Calculated properties

Task: estimate the r2SCAN meta-GGA result for CaZn₃(CO₃)₄ [No. 155].
Answer: shear modulus 34.5 GPa, Young's modulus 94.7 GPa, Poisson ratio 0.37, density 3.86 g/cm³, hydrostatic bulk modulus 116 GPa and universal anisotropy index 1.3